According to r2SCAN+U shifted to the HSE06 gap, HoMnO3 (space group Pnma) has a refractive index at 589 nm (along a) of 2.38, a refractive index at 589 nm (along b) of 2.26 and a refractive index at 589 nm (along c) of 2.48.
According to r²SCAN, CaP3 (space group C2/m) has a distance to the next valence band of 0.53 eV.
According to r2SCAN shifted to the HSE06 gap, Ca3Al2As4 (space group C2/c) has a refractive index at 589 nm (at 41° from c) of 3.15, a refractive index at 589 nm (at 40° from a) of 3.33 and a refractive index at 589 nm (along b) of 3.40.
According to r²SCAN, Gd3Cu4Ge4 (space group Immm) has a log moment slope with log volume of 0.03 and a hydrostatic bulk modulus of 103 GPa.